Task: estimate the r2SCAN meta-GGA result for MnNiSb2 [P-3m1].
Answer: largest atomic moment 3.86 μB, magnetisation 0.00 T, size of the spin polarisation at Fermi level 0.0 % and lead of parallel spins over the best other order -41 meV per magnetic atom

Q: What does r2SCAN meta-GGA give for BaPbCu2O4 [I4mm]?
A: The largest atomic moment is 0.47 μB, the magnetisation is 0.00 T, the size of the spin polarisation at Fermi level is 0.0 % and the lead of parallel spins over the best other order is -29 meV per magnetic atom.